Task: estimate the HSE06 result for NpPuBr₅ (P2₁/m, #11).
Answer: calculated VBM–CBM gap 0.69 eV

Task: estimate the r²SCAN result for Mg₂ZrCo₉ (R-3m, #166).
Answer: calculated VBM–CBM gap 0.00 eV

Q: What does HSE06 give for Na₂Al₂Te₃S (C2, #5)?
A: The calculated VBM–CBM gap is 3.19 eV.

Q: What does HSE06 give for LiFeSi₂O₆ pyroxene (P2₁/c, #14)?
A: The calculated VBM–CBM gap is 4.06 eV.

Task: estimate the HSE06 result for AgRuO₃ (Pmmm, #47).
Answer: calculated VBM–CBM gap 0.00 eV

Task: estimate the GW (G0W0@r2SCAN) result for MgZnS₂ (P-4m2, #115).
Answer: calculated VBM–CBM gap 4.49 eV

Q: What does r2SCAN+rVV10 give for C₁₆H₁₁AgN₄O₃ (P-1, #2)?
A: The calculated VBM–CBM gap is 1.35 eV.

Q: What does HSE06 give for OsGa₂ (Fddd, #70)?
A: The calculated VBM–CBM gap is 1.29 eV.